{"compound": "In2Ge2O7(111) on CdCN2(11-20)", "method": "r2SCAN+rVV10 with HSE06 band edges", "valence offset (film less substrate) [eV]": -2.09, "conduction offset (film less substrate) [eV]": -1.81}
{"compound": "tetragonal PbTiO3(100) on KrF2(101)", "method": "r2SCAN+rVV10 with HSE06 band edges", "valence offset (film less substrate) [eV]": 1.30, "conduction offset (film less substrate) [eV]": -0.49}
{"compound": "SiC2N4(111) on Ca5P3O12F(0001)", "method": "r2SCAN+rVV10 with HSE06 band edges", "valence offset (film less substrate) [eV]": 0.57, "conduction offset (film less substrate) [eV]": -1.41}
{"compound": "CuInTe2(001) on cubic CdSe(100), fit 2", "method": "r2SCAN+rVV10 with HSE06 band edges", "remark": "not checked against measurements", "valence offset (film less substrate) [eV]": 1.11, "conduction offset (film less substrate) [eV]": 0.55}